Simulation summary

With DD-PBE0 on HSE06 geometries, we obtain for the vanadium interstitial in silicon-I (charge +2, spin 3/2, about Td symmetry, nucleus: Si with 4 Si at 2.35 to 2.36 Å, 4.53 Å from the atom with the most spin, mean of 12 alike) (remark: the isotropic part lacks core polarization) a Fermi-contact hyperfine coupling a for silicon-29 of -0.39 MHz and an axial component b of the ²⁹Si hyperfine tensor (A∥ = a + 2b) of 0.14 MHz.